Relaxed structures from a DFT study of these cases:
- a regular Si-Si bond with added 2 Cl near the interface of SiO2 on Si(001) (model 2)
- a regular Si-Si bond near the interface of SiO2 on Si(001) (model 2)

They can include metastable forms and reference structures, such as a clean host or a free molecule. Learned potentials proposed many of the starting structures, and made any amorphous part.

A periodic cell (Cl2H6O84Si167, charge -1, net moment 1 μB), relaxed in r2SCAN:
259
Lattice="12.1738 0 0 0 12.1738 0 0.0833 -0.0539 29.9199" pbc="T T T"
H 12.092 8.168 0.039
Si 9.053 6.944 0.19
Si 7.029 10.754 0.527
Si 4.095 5.228 0.648
O 7.836 7.934 0.626
Si 0.924 0.413 0.817
O 8.575 5.564 0.891
H 3.515 1.232 1.042
O 3.807 6.773 1.031
Si 10.061 3.012 1.084
Si 11.141 7.746 1.082
O 2.024 11.412 1.119
Si 4.899 1.757 1.188
Si 0.023 4.095 1.219
Si 10.898 11.646 1.239
Si 7.298 8.833 1.915
O 2.955 9.082 1.853
Si 6.124 0.048 2.194
Si 8.713 4.585 2.205
Si 1.119 2.325 2.301
Si 4.715 3.743 2.356
Si 3.509 7.633 2.392
Si 10.965 9.652 2.441
Si 2.488 10.547 2.431
Si 9.898 1.146 2.463
Si 12.032 6.061 2.457
Si 6.72 4.255 3.511
Si 5.563 7.98 3.471
Si 7.904 0.652 3.616
Si 9.004 9.173 3.595
Si 4.327 11.48 3.591
Si 2.943 2.983 3.674
Si 1.774 6.657 3.693
Si 10.241 5.445 3.8
Si 0.61 10.204 3.805
Si 11.62 1.798 3.865
Si 6.092 6.103 4.865
Si 3.653 1.137 4.962
Si 7.278 2.462 4.972
Si 2.361 4.814 5.039
Si 9.609 7.332 5.021
Si 4.908 9.687 4.984
Si 8.458 10.977 4.989
Si 10.931 3.639 5.143
Si 1.185 8.409 5.148
Si 0.022 12.084 5.111
Si 5.46 1.803 6.339
Si 4.259 5.453 6.293
Si 1.866 0.531 6.403
Si 9.077 3.008 6.416
Si 7.822 6.675 6.374
Si 11.466 7.859 6.415
Si 3.07 9.063 6.375
Si 6.673 10.33 6.376
Si 10.301 11.518 6.378
Si 0.581 4.237 6.472
Si 9.709 1.164 7.748
Si 4.837 3.628 7.707
Si 8.463 4.849 7.749
Si 3.636 7.24 7.727
Si 7.24 8.497 7.741
Si 10.89 9.703 7.747
Si 6.068 12.149 7.719
Si 1.208 2.357 7.758
Si 12.103 6.058 7.797
Si 2.445 10.876 7.751
Si 7.897 0.529 9.092
Si 11.549 1.738 9.12
Si 3.019 2.995 9.104
Si 6.647 4.216 9.107
Si 10.285 5.425 9.14
Si 1.786 6.686 9.101
Si 5.425 7.883 9.107
Si 9.072 9.075 9.097
Si 0.564 10.307 9.075
Si 4.262 11.517 9.09
Si 7.259 2.342 10.424
Si 2.378 4.838 10.436
Si 3.617 1.135 10.455
Si 10.914 3.569 10.463
Si 6.047 6.066 10.456
Si 9.689 7.28 10.475
Si 1.143 8.513 10.465
Si 4.842 9.713 10.479
Si 8.497 10.886 10.478
Si 12.15 12.078 10.512
Si 5.451 1.706 11.795
Si 9.081 2.905 11.786
Si 0.556 4.234 11.817
Si 4.205 5.448 11.78
Si 7.871 6.687 11.824
Si 2.953 9.186 11.792
Si 6.684 10.295 11.847
Si 1.818 0.513 11.868
Si 11.496 7.895 11.859
Si 10.328 11.409 11.88
Si 8.451 4.775 13.047
Si 3.518 7.328 13.037
Si 1.218 2.397 13.123
Si 4.841 3.564 13.067
Si 9.671 1.061 13.166
Si 12.036 6.05 13.181
Si 7.33 8.518 13.243
Si 6.017 12.075 13.237
Si 10.941 9.631 13.379
Si 2.399 10.895 13.357
Si 5.335 7.95 14.339
Si 11.559 1.699 14.39
Si 6.651 4.171 14.404
Si 1.735 6.722 14.422
Si 3.083 2.966 14.462
Si 10.183 5.338 14.488
Si 7.853 0.461 14.58
Si 4.263 11.467 14.736
Si 9.128 9.059 14.818
Si 0.58 10.285 14.812
Si 5.977 6.097 15.545
Si 2.524 4.911 15.623
Si 10.891 3.467 15.717
Si 7.381 2.42 15.782
Si 9.022 6.854 15.898
Si 12.145 0.104 15.994
Si 3.684 1.245 15.968
O 7.396 6.813 15.994
Si 1.381 8.383 16.092
Si 4.958 9.547 16.056
Si 8.512 10.954 16.163
Si 0.572 4.347 16.773
Si 4.134 5.989 17.007
O 11.952 5.786 17.051
Si 10.105 0.261 17.216
Si 5.607 1.977 17.175
Si 9.301 2.516 17.168
Si 1.79 0.873 17.313
Si 3.414 8.288 17.322
Si 6.792 9.936 17.517
Cl 9.206 5.982 17.793
Si 0.273 7.137 17.765
O 5.378 3.311 18.085
O 6.216 0.871 18.201
H 2.161 11.929 18.219
Si 1.459 2.978 18.438
O 11.278 7.773 18.649
O 9.077 3.126 18.694
Si 4.281 4.359 18.654
O 2.934 3.488 18.944
O 3.196 8.714 18.917
O 10.354 10.139 18.91
Si 6.105 11.629 18.959
Cl 1.552 6.188 19.145
Si 10.652 11.672 19.338
Si 7.25 8.461 19.42
O 6.37 7.071 19.468
Si 10.367 8.695 19.601
O 4.615 11.572 19.6
O 0.49 2.941 19.74
O 8.84 8.196 19.753
O 12.194 11.845 19.854
O 4.836 4.957 20.056
O 7.181 11.598 20.177
Si 8.924 3.071 20.302
Si 3.118 8.48 20.53
Si 5.429 6.358 20.604
H 6.72 9.222 20.572
O 9.741 12.047 20.634
O 7.984 1.834 20.728
O 2.437 0.097 20.847
O 10.371 2.837 20.977
O 8.256 4.399 20.96
O 4.176 7.327 20.979
O 11.145 8.857 21
Si 3.809 11.413 20.984
Si 8.226 0.273 21.058
O 1.61 8.242 21.086
Si 0.859 0.029 21.202
Si 11.964 2.807 21.177
O 3.549 9.852 21.254
O 0.308 1.417 21.821
O 11.864 6.55 21.798
Si 0.164 8.093 21.785
O 6.348 5.966 21.888
O 0.17 3.993 22.187
O 4.696 11.923 22.23
Si 7.356 4.752 22.275
O 0.713 11.059 22.313
H 8.039 -0.003 22.483
O 6.556 3.416 22.74
Si 12.065 5.4 22.903
O 0.168 8.739 23.277
O 8.262 5.197 23.549
Si 0.087 10.327 23.594
O 1.191 5.837 23.734
Si 4.654 0.092 23.803
O 10.74 10.852 23.773
O 4.957 1.664 23.91
O 10.822 5.377 23.923
Si 6.155 2.699 24.135
O 3.189 11.93 24.401
Si 9.468 4.824 24.572
O 5.761 11.459 24.642
O 9.639 3.215 24.724
O 7.405 1.903 24.803
O 8.249 10.685 24.789
O 5.582 6.431 24.936
O 6.351 8.932 24.935
O 0.971 10.636 24.918
O 3.269 5.179 25.004
Si 9.768 11.148 25.032
O 5.615 3.837 25.133
Si 1.689 5.404 25.192
O 9.716 0.585 25.257
Si 8.897 1.97 25.44
Si 6.766 10.435 25.356
Si 4.776 5.149 25.507
Si 2.426 11.044 25.509
O 0.983 3.983 25.578
Si 6.065 7.657 25.867
O 3.31 9.74 25.882
O 9.227 5.496 26.03
O 1.343 6.611 26.22
O 10.372 10.201 26.193
O 2.921 2.517 26.586
O 7.404 7.273 26.685
O 0.468 1.564 26.802
Si 1.371 2.934 26.763
O 4.893 7.973 26.933
O 2.223 11.824 26.907
O 8.804 2.287 27.017
O 6.701 10.553 26.985
O 4.75 5.228 27.123
H 3.615 2.693 27.231
Si 8.299 6.05 27.242
Si 3.747 9.042 27.288
O 12.052 8.508 27.479
Si 1.13 7.44 27.6
Si 11.169 9.886 27.555
Si 0.936 0.256 27.675
O 7.319 4.847 27.736
O 12.065 11.209 27.838
O 2.456 8.32 27.936
O 5.445 2.954 28.06
O 1.074 3.729 28.12
Si 5.787 4.546 28.146
O 5.542 0.332 28.226
O 4.423 10.112 28.309
Si 5.854 10.903 28.355
O 9.273 0.165 28.46
Si 8.894 1.741 28.522
O 9.168 6.605 28.494
O 10.023 9.807 28.721
O 0.952 6.3 28.752
Si 5.88 1.708 29.023
O 1.269 0.779 29.171
O 7.474 1.866 29.278
Si 1.31 4.79 29.298
O 9.914 2.642 29.387
O 5.502 5.138 29.613
Si 9.394 11.105 29.554
O 2.896 4.678 29.696

A periodic cell (Cl2H6O84Si167, charge -1, net moment 1 μB), relaxed in r2SCAN:
259
Lattice="12.1738 0 0 0 12.1738 0 0.0833 -0.0539 29.9199" pbc="T T T"
H 12.097 8.168 0.042
Si 9.059 6.945 0.195
Si 7.035 10.749 0.526
Si 4.088 5.22 0.645
O 7.837 7.931 0.631
Si 0.917 0.412 0.827
O 8.579 5.563 0.888
H 3.516 1.224 1.036
O 3.791 6.764 1.028
Si 10.057 3.01 1.084
Si 11.144 7.748 1.084
O 2.019 11.41 1.12
Si 4.899 1.749 1.185
Si 0.017 4.094 1.223
Si 10.896 11.644 1.249
O 2.946 9.077 1.849
Si 7.295 8.83 1.917
Si 6.122 0.04 2.193
Si 8.709 4.585 2.204
Si 1.111 2.325 2.303
Si 4.709 3.737 2.35
Si 3.501 7.628 2.387
Si 10.961 9.649 2.447
Si 2.483 10.542 2.43
Si 9.887 1.146 2.461
Si 12.027 6.061 2.459
Si 6.713 4.255 3.504
Si 5.556 7.978 3.466
Si 7.897 0.649 3.617
Si 8.998 9.172 3.6
Si 4.321 11.475 3.586
Si 2.937 2.982 3.668
Si 1.768 6.658 3.692
Si 10.233 5.449 3.799
Si 0.605 10.206 3.807
Si 11.606 1.803 3.861
Si 6.083 6.101 4.859
Si 3.641 1.134 4.952
Si 7.267 2.463 4.965
Si 2.355 4.814 5.03
Si 9.6 7.334 5.024
Si 4.898 9.684 4.979
Si 8.451 10.976 4.994
Si 10.923 3.645 5.14
Si 1.176 8.409 5.147
Si 12.177 12.089 5.103
Si 5.445 1.802 6.327
Si 4.249 5.448 6.286
Si 1.843 0.544 6.386
Si 9.066 3.015 6.407
Si 7.81 6.675 6.371
Si 11.459 7.862 6.417
Si 3.06 9.065 6.371
Si 6.659 10.331 6.374
Si 10.293 11.521 6.383
Si 0.576 4.246 6.464
Si 9.699 1.177 7.741
Si 1.202 2.371 7.75
Si 4.82 3.62 7.7
Si 8.448 4.848 7.746
Si 3.622 7.235 7.716
Si 7.224 8.497 7.737
Si 2.412 10.89 7.725
Si 6.048 12.153 7.713
Si 12.099 6.061 7.795
Si 10.889 9.704 7.753
Si 7.881 0.55 9.077
Si 11.545 1.752 9.107
Si 3.008 3 9.11
Si 6.626 4.21 9.095
Si 10.277 5.422 9.128
Si 1.783 6.684 9.103
Si 5.401 7.882 9.097
Si 9.058 9.081 9.085
Si 0.567 10.303 9.087
Si 4.21 11.547 9.057
Si 7.239 2.351 10.431
Si 2.377 4.842 10.446
Si 6.013 6.052 10.438
Si 4.753 9.732 10.415
Si 8.48 10.905 10.446
Si 3.597 1.143 10.47
Si 10.911 3.575 10.46
Si 9.68 7.279 10.452
Si 1.156 8.502 10.484
Si 12.154 12.098 10.493
Si 6.573 10.378 11.71
Si 5.425 1.74 11.817
Si 9.073 2.916 11.78
Si 0.557 4.227 11.819
Si 4.193 5.453 11.812
Si 7.845 6.678 11.773
Si 11.488 7.887 11.838
Si 2.96 9.155 11.848
Si 10.327 11.441 11.836
Si 1.806 0.496 11.894
Si 8.455 4.789 13.045
Si 7.165 8.582 13.011
Si 1.216 2.391 13.138
Si 4.83 3.593 13.12
Si 3.555 7.307 13.136
Si 9.664 1.068 13.158
Si 12.058 6.053 13.174
Si 5.978 12.084 13.219
Si 10.925 9.654 13.304
Si 2.363 10.862 13.399
Si 11.554 1.69 14.398
Si 6.676 4.194 14.433
Si 5.423 7.924 14.418
Si 8.906 9.18 14.43
Si 3.059 2.975 14.509
Si 10.211 5.346 14.476
Si 1.723 6.71 14.478
Si 7.828 0.459 14.55
Si 4.253 11.455 14.748
Si 0.533 10.211 14.862
Si 9.033 7.105 15.505
Si 10.913 3.471 15.733
Si 2.502 4.918 15.7
Si 6.167 6.109 15.672
Si 7.391 2.403 15.766
Si 12.134 0.073 15.999
Si 3.686 1.234 15.987
Si 4.967 9.541 16.089
Si 8.473 10.919 16.089
Si 1.332 8.289 16.223
O 7.667 6.599 16.282
Si 0.562 4.3 16.893
Cl 10.184 8.083 16.922
Si 4.205 5.983 17.015
Si 10.094 0.183 17.223
Si 5.632 1.959 17.178
Si 9.314 2.493 17.152
Si 1.8 0.791 17.329
Si 3.42 8.264 17.35
O 11.835 5.62 17.396
Si 6.822 9.907 17.543
Si 0.267 6.999 17.992
O 5.485 3.313 18.082
O 6.204 0.828 18.197
H 2.175 11.809 18.186
Si 1.534 2.881 18.469
O 9.09 3.245 18.619
Si 4.348 4.328 18.64
O 3.043 3.381 18.875
O 3.209 8.689 18.945
O 10.486 9.997 19.019
Si 6.099 11.599 18.979
Cl 1.758 6.059 19.19
O 11.524 7.564 19.192
Si 7.325 8.406 19.441
Si 10.666 11.572 19.353
O 6.386 7.054 19.488
O 4.6 11.523 19.602
O 0.654 2.894 19.83
O 8.905 8.04 19.754
Si 10.43 8.591 19.797
O 12.194 11.843 19.869
O 4.852 4.935 20.06
Si 8.969 3.095 20.229
O 7.135 11.604 20.23
O 8.035 1.834 20.587
Si 5.44 6.335 20.62
Si 3.107 8.445 20.556
H 6.863 9.192 20.605
O 9.717 11.966 20.614
O 2.432 0.08 20.857
O 10.426 2.802 20.855
Si 8.233 0.294 21.029
O 8.318 4.392 20.96
O 4.188 7.305 21.006
Si 3.798 11.381 20.993
O 1.586 8.218 21.09
Si 0.857 0.002 21.226
Si 11.996 2.769 21.194
O 11.056 8.869 21.26
O 3.53 9.823 21.278
O 0.283 1.372 21.869
O 6.373 5.928 21.891
O 11.878 6.531 21.86
Si 0.172 8.076 21.872
O 0.123 3.951 22.231
O 4.688 11.897 22.234
Si 7.405 4.731 22.27
O 0.732 11.017 22.324
H 8.062 0.127 22.474
O 6.63 3.377 22.73
Si 12.08 5.369 22.944
O 0.28 8.71 23.369
O 8.306 5.189 23.545
Si 0.125 10.306 23.629
O 1.234 5.785 23.739
Si 4.671 0.083 23.803
O 10.769 10.811 23.79
O 4.991 1.654 23.889
O 10.861 5.371 23.993
Si 6.198 2.676 24.124
O 3.213 11.948 24.431
Si 9.489 4.808 24.592
O 5.78 11.445 24.635
O 9.654 3.198 24.727
O 7.43 1.868 24.809
O 8.268 10.678 24.788
O 5.605 6.42 24.925
O 6.376 8.92 24.938
O 3.303 5.141 25.012
O 0.988 10.677 24.95
Si 9.791 11.127 25.038
O 5.662 3.826 25.112
Si 1.725 5.372 25.203
O 9.748 0.566 25.259
Si 8.922 1.946 25.443
Si 6.786 10.425 25.355
Si 4.815 5.13 25.498
Si 2.451 11.056 25.534
O 1.014 3.955 25.59
Si 6.079 7.644 25.865
O 3.326 9.741 25.886
O 9.228 5.473 26.049
O 1.375 6.585 26.224
O 10.377 10.185 26.211
O 2.935 2.493 26.64
O 7.407 7.254 26.697
O 0.484 1.54 26.804
Si 1.383 2.912 26.783
O 4.898 7.957 26.921
O 2.255 11.815 26.946
O 8.82 2.268 27.018
O 6.715 10.546 26.984
O 4.79 5.215 27.113
H 3.63 2.705 27.272
Si 8.309 6.038 27.258
Si 3.76 9.029 27.287
O 12.066 8.488 27.476
Si 1.145 7.423 27.596
Si 11.184 9.867 27.564
Si 0.95 0.24 27.689
O 7.344 4.833 27.772
O 12.086 11.187 27.849
O 2.468 8.307 27.934
O 5.46 2.946 28.067
O 1.054 3.712 28.131
O 5.545 0.319 28.226
Si 5.807 4.536 28.157
O 4.442 10.09 28.313
Si 5.865 10.892 28.353
O 9.291 0.151 28.463
Si 8.904 1.726 28.523
O 9.182 6.61 28.499
O 10.042 9.791 28.736
O 0.956 6.29 28.753
Si 5.888 1.693 29.023
O 1.26 0.78 29.184
O 7.482 1.842 29.278
Si 1.306 4.779 29.3
O 9.916 2.636 29.387
O 5.499 5.136 29.616
Si 9.406 11.092 29.558
O 2.895 4.663 29.687

A periodic cell (Cl2H6O84Si167, charge -1, net moment 1 μB), relaxed in r2SCAN:
259
Lattice="12.1738 0 0 0 12.1738 0 0.0833 -0.0539 29.9199" pbc="T T T"
H 12.137 8.181 0.046
Si 9.078 6.948 0.185
Si 7.033 10.749 0.53
O 7.862 7.931 0.645
Si 4.117 5.248 0.656
Si 0.939 0.408 0.817
O 8.619 5.571 0.903
O 3.869 6.8 1.044
H 3.535 1.235 1.101
Si 10.07 3.008 1.09
Si 11.173 7.755 1.076
O 2.049 11.421 1.135
Si 4.92 1.763 1.211
Si 0.033 4.095 1.217
Si 10.914 11.645 1.254
Si 7.326 8.84 1.925
O 2.992 9.1 1.873
Si 6.152 0.053 2.204
Si 8.742 4.596 2.217
Si 1.142 2.333 2.294
Si 4.744 3.761 2.361
Si 3.548 7.65 2.403
Si 2.519 10.563 2.447
Si 9.927 1.15 2.478
Si 12.062 6.07 2.453
Si 11.001 9.653 2.454
Si 6.747 4.276 3.522
Si 5.597 8.001 3.491
Si 7.934 0.661 3.628
Si 9.039 9.187 3.608
Si 4.358 11.496 3.607
Si 2.966 3.004 3.674
Si 1.804 6.676 3.694
Si 10.28 5.461 3.809
Si 0.642 10.221 3.82
Si 11.655 1.811 3.87
Si 6.138 6.129 4.883
Si 3.684 1.162 4.969
Si 7.313 2.479 4.98
Si 2.398 4.838 5.042
Si 9.646 7.35 5.035
Si 4.946 9.713 5.005
Si 8.498 10.992 5.007
Si 10.979 3.656 5.146
Si 0.054 12.104 5.124
Si 1.229 8.428 5.16
Si 5.493 1.83 6.344
Si 4.3 5.483 6.294
Si 1.901 0.561 6.411
Si 9.12 3.031 6.413
Si 7.865 6.701 6.394
Si 11.508 7.886 6.425
Si 3.11 9.091 6.395
Si 6.712 10.358 6.395
Si 10.338 11.54 6.398
Si 0.623 4.269 6.476
Si 6.103 0.009 7.731
Si 4.89 3.667 7.702
Si 3.687 7.269 7.739
Si 9.74 1.195 7.758
Si 1.255 2.397 7.763
Si 8.512 4.869 7.751
Si 12.15 6.087 7.81
Si 7.287 8.528 7.757
Si 10.942 9.728 7.773
Si 2.49 10.916 7.766
Si 7.922 0.585 9.112
Si 11.589 1.776 9.114
Si 3.075 3.052 9.098
Si 6.701 4.245 9.109
Si 10.328 5.454 9.146
Si 1.838 6.715 9.117
Si 5.476 7.909 9.123
Si 9.114 9.118 9.116
Si 0.625 10.333 9.107
Si 4.3 11.565 9.111
Si 3.683 1.217 10.457
Si 7.286 2.393 10.468
Si 10.956 3.597 10.464
Si 2.442 4.876 10.456
Si 6.117 6.086 10.459
Si 9.731 7.311 10.476
Si 1.228 8.537 10.499
Si 4.877 9.745 10.482
Si 8.535 10.942 10.486
Si 0.031 12.134 10.506
Si 1.883 0.603 11.836
Si 9.125 2.952 11.807
Si 0.602 4.26 11.806
Si 4.291 5.474 11.793
Si 7.924 6.716 11.841
Si 11.542 7.931 11.843
Si 6.704 10.357 11.835
Si 5.473 1.791 11.867
Si 3.046 9.188 11.856
Si 10.374 11.49 11.871
Si 1.258 2.447 13.147
Si 8.505 4.811 13.089
Si 12.079 6.073 13.149
Si 3.674 7.321 13.114
Si 9.723 1.126 13.204
Si 4.862 3.648 13.18
Si 7.352 8.58 13.208
Si 10.981 9.696 13.325
Si 2.472 10.991 13.296
Si 6.043 12.12 13.253
Si 11.601 1.802 14.445
Si 1.796 6.707 14.354
Si 6.725 4.232 14.487
Si 10.255 5.385 14.507
Si 5.495 7.952 14.479
Si 7.886 0.489 14.585
Si 3.044 3.077 14.559
Si 9.128 9.139 14.717
Si 0.646 10.405 14.671
Si 4.286 11.52 14.751
Si 1.782 8.603 15.656
Si 7.421 2.418 15.818
Si 11.043 3.588 15.826
Si 2.446 5.021 15.782
Si 6.234 6.145 15.755
Si 9.236 7.051 15.858
Si 12.161 0.126 15.974
Si 3.688 1.3 15.986
Si 4.931 9.588 16.105
Si 8.514 10.966 16.166
O 7.72 6.61 16.4
Si 4.207 6.018 17.037
Si 10.136 0.22 17.243
Si 5.609 2.047 17.21
Si 9.372 2.566 17.16
Si 0.576 4.554 17.174
Si 1.789 0.844 17.308
Si 3.388 8.259 17.342
Cl 12.045 8.609 17.53
Si 6.757 10.015 17.563
O 11.59 5.655 17.683
Si 10.715 6.989 17.665
O 5.469 3.452 18.018
H 2.139 11.856 18.169
O 6.072 0.946 18.31
Si 1.518 2.902 18.5
O 9.089 3.332 18.614
Si 4.255 4.361 18.66
O 3.084 3.233 18.841
O 3.096 8.654 18.915
Si 5.995 11.677 19.013
Cl 1.809 5.843 19.139
O 10.003 7.262 19.09
O 10.004 9.959 19.088
Si 10.508 11.483 19.364
O 6.184 7.1 19.56
Si 6.816 8.616 19.591
O 4.488 11.496 19.593
O 0.649 2.776 19.865
O 12.057 11.579 19.88
Si 9.785 8.615 19.96
O 4.782 4.885 20.105
Si 8.923 3.164 20.218
O 7.023 11.667 20.279
O 8.238 8.588 20.419
O 7.973 1.902 20.532
Si 2.935 8.366 20.511
H 5.884 9.367 20.453
O 9.629 12.044 20.615
Si 5.278 6.306 20.677
O 2.291 0.022 20.821
O 10.375 2.877 20.859
Si 8.145 0.376 21.025
O 8.242 4.44 20.967
O 1.395 8.148 20.979
Si 3.651 11.311 20.961
O 4.003 7.249 21.054
O 10.892 8.697 21.12
Si 11.937 2.696 21.195
O 3.333 9.762 21.235
Si 0.722 12.051 21.195
O 0.089 1.234 21.813
O 11.776 6.39 21.784
Si 12.181 7.953 21.768
O 6.242 5.908 21.938
O 4.55 11.807 22.209
O 0.128 3.823 22.283
Si 7.318 4.737 22.28
O 0.669 10.927 22.336
H 7.99 0.257 22.477
O 6.598 3.349 22.744
Si 12.027 5.274 22.908
O 0.096 8.598 23.269
O 8.224 5.2 23.556
Si 12.219 10.184 23.605
O 1.156 5.759 23.715
Si 4.581 0.024 23.765
O 4.934 1.592 23.829
O 10.711 10.749 23.805
O 10.803 5.294 23.955
Si 6.12 2.63 24.112
O 3.128 11.897 24.416
Si 9.421 4.784 24.57
O 5.699 11.397 24.603
O 9.547 3.169 24.706
O 8.201 10.652 24.775
O 7.331 1.832 24.853
O 5.586 6.376 24.949
O 6.318 8.888 24.948
O 0.95 10.487 24.924
O 3.24 5.18 25.016
Si 9.723 11.097 25.033
O 5.539 3.77 25.09
O 9.675 0.538 25.246
Si 1.656 5.383 25.183
Si 6.717 10.402 25.336
Si 8.843 1.916 25.439
Si 4.752 5.103 25.494
Si 2.388 10.969 25.502
O 0.969 3.965 25.614
Si 6.048 7.611 25.878
O 3.32 9.701 25.886
O 9.207 5.458 26.036
O 1.298 6.608 26.19
O 10.295 10.174 26.233
O 2.919 2.444 26.558
O 7.389 7.246 26.703
O 0.459 1.541 26.813
Si 1.383 2.897 26.767
O 4.875 7.918 26.949
O 2.172 11.75 26.901
O 8.796 2.248 27.02
O 6.658 10.548 26.97
O 4.739 5.17 27.113
H 3.632 2.653 27.172
Si 8.291 6.023 27.246
Si 3.736 8.998 27.293
O 12.023 8.491 27.485
Si 1.099 7.421 27.578
Si 11.133 9.865 27.567
Si 0.912 0.221 27.672
O 7.318 4.815 27.745
O 12.017 11.197 27.849
O 2.43 8.289 27.93
O 5.444 2.922 28.07
O 1.149 3.675 28.149
Si 5.784 4.515 28.141
O 5.503 0.301 28.262
O 4.412 10.062 28.326
Si 5.83 10.873 28.352
O 9.293 0.151 28.484
Si 8.89 1.721 28.528
O 9.166 6.589 28.495
O 0.922 6.268 28.722
O 10.015 9.78 28.763
Si 5.873 1.68 29.035
O 1.273 0.743 29.166
O 7.468 1.819 29.284
Si 1.318 4.779 29.294
O 9.891 2.643 29.399
O 5.505 5.127 29.603
Si 9.4 11.093 29.576
O 2.893 4.72 29.737
